Calculated properties

Formula  Space group  System  Functional  Remark  Lowest plasmon energy ħω_p (highest-conductivity or averaged polarization) [eV]
YRhGe$_{2}$  Immm  -  r2SCAN, for the best-conducting or the mean polarisation  above a zero of ε1 at 1.33 eV that is too damped to count  17.12
La$_{2}$SbO  P4/nmm  -  r2SCAN, for the best-conducting or the mean polarisation  above a zero of ε1 at 1.24 eV that is too damped to count  11.53
GeAs$_{3}$Se$_{6}$  R3  wavelength: 2070, thickness: 10  r2SCAN, for the best-conducting or the mean polarisation  above a zero of ε1 at 0.38 eV that is too damped to count  18.65
Ti3ON  C2/m  -  r2SCAN, for the best-conducting or the mean polarisation  above a zero of ε1 at 1.01 eV that is too damped to count  9.04